- amorphous (SiO₂)₀.₇₇₂(CaO)₀.₁₆₉(Al₂O₃)₀.₀₅₈: r2SCAN (remark: a learned potential made the glass) zero-frequency dielectric constant 5.507
- amorphous (ZrO₂)₀.₄₅(HfO₂)₀.₃₆(MgO)₀.₁₉: r2SCAN (remark: a learned potential made the glass) zero-frequency dielectric constant 22.019
- amorphous As31Ge10Se59: r2SCAN (remark: a learned potential made the glass) zero-frequency dielectric constant 11.222
- amorphous Hf52Ta27Al21 oxide: r2SCAN (remark: a learned potential made the glass) zero-frequency dielectric constant 17.233